Calculated properties

## δ′-strontium metasilicate in P2_1/c
HSE results
calculated Eg (direct): 6.53 eV

## Ba2HfTiS6 in P3m1
r2SCAN+rVV10 results
mass density: 4.81 g/cc
E_hull (compound itself excluded from the hull): 40 meV/atom
E_coh: 5.48 eV/atom

## ScCo in Pm-3m, (211) surface
r²SCAN results
WF: 3.37 eV

## CaCoSi2(100) slab in Cmcm, spin-paired calculation
r²SCAN results
WF: 3.89 eV

## GdLuAl2O6 in Pmn2_1
HSE results
calculated Eg (direct): 7.41 eV

## EuYPd6 in P4/mmm, interstitial C
r²SCAN results
binding energy of a single interstitial C atom: -0.07 eV
volume change on inserting one C atom: 4.9 Å^3
ΔM_tot of the cell on adding one C atom: 0.00 μB

## RhZnAl2(011) slab in Cmme
r²SCAN results
WF: 4.46 eV

## La3YSi4O13 in P-1
r²SCAN results
shear modulus: 44 GPa
tensile modulus: 115 GPa